Simulation summary

At the HSE06 level, TaNbIr (Fmmm) shows a formation energy of -0.52 eV per atom.